1. NaGaSe2 [I-42d, tetragonal]: r²SCAN-L E_f -1.0 eV per atom
2. SrFI [P4/nmm]: G0W0+BSE real part of the complex refractive index at 589 nm with excitonic effects 1.873
3. Ba4SrTe5 [R-3m]: DFT-r2SCAN orientationally averaged effective hole mass (harmonic average) 0.425 m_0
4. ordered Ga0.2Al0.8As0.8Sb0.2 [I-4m2, tetragonal]: MS-PBEl theoretical direct band gap 1.204 eV
5. SrCaMgPAs [Cmc21, orthorhombic]: DFT-PBEsol electron band mass 0.32 m_0
6. ZrTiVS6 [Cm, monoclinic]: r²SCAN+D3(BJ) E_f -1.5 eV per atom
7. CsAlS2 [C2/c, monoclinic]: DFT-PBEsol compression modulus 17 GPa
8. Mg3InGaO6 [R3m, rhombohedral]: MACE-MPA-0 (machine-learned potential) E_f -2.4 eV per atom
9. Al3GaP2As2 [Amm2], +1.6% uniaxial strain along [100]: DFT-r2SCAN ΔE vs. the undeformed cell 2.174 meV/atom, axial stress under uniaxial loading (tensile positive) 1.999 GPa
10. ZrGeS3Te [P3m1, trigonal]: DFT-HSE06 (remark: doubtful: it includes the strain energy of another functional's geometry) E_f -0.7 eV per atom
11. CaCu4P2 [R-3m, rhombohedral]: DFT-PBEsol (remark: without LO-TO splitting) maximum zone-center phonon frequency (no LO-TO splitting) 290 cm-1
12. ZrSc2Pt3Pd3In3 [Imm2, orthorhombic], under biaxial strain of -1% in the (100) plane: HISS DOS within ~0.4 eV of EF 0.376 states/eV per atom, ΔE vs. the undeformed cell 2.707 meV/atom, mean biaxial stress (tension positive) -2.569 GPa